compound, symmetry, case, functional, remark, result
Cl4Cs2F2Mn, I4/mmm, -, r2SCAN, doubtful, hole mass (harmonic mean over directions) 1.564 m_e
Ta2WMoO11, R3m, "sheet, 2 layers", HLE17, doubtful, hole mass (harmonic mean over directions) 1.867 m_e
CaAl2Se2Te2, Cccm, -, LDA, -, hole mass (harmonic mean over directions) 0.460 m_e
Bi2OS2, C2/m, "2D sheet, 2 layers", r²SCAN+rVV10, -, hole mass (harmonic mean over directions) 1.083 m_e
Mg4ZrTi3O12, P-1, -, rSCAN, -, hole mass (harmonic mean over directions) 0.811 m_e
ordered Cd0.6Hg0.2Zn0.2S, R3m, -, r2SCAN, -, hole mass (harmonic mean over directions) 0.353 m_e
ordered Sn0.75Ge0.25SSe, P222, -, LDA, -, hole mass (harmonic mean over directions) 3.836 m_e; energy of mixing from SnSSe and GeSSe in the Pccm structure 6.931 meV/atom
MgCuInTe3, Cm, -, MS0, doubtful, hole mass (harmonic mean over directions) 0.269 m_e
Cs2KRhCl6, Fm-3m, -, LDA, -, hole mass (harmonic mean over directions) 3.729 m_e
fergusonite gadolinium niobate, -, -, LDA, -, hole mass (harmonic mean over directions) 1.633 m_e; largest spin moment on one atom 6.870 μB
BPSi2, I-42d, -, mBEEF, -, hole mass (harmonic mean over directions) 0.299 m_e
Na4CdHgSn2Se8, P-42m, -, PBEsol, -, hole mass (harmonic mean over directions) 0.652 m_e; energy of mixing from Na2HgSnSe4 and Na2CdSnSe4 in the I-42m structure 0.049 meV/atom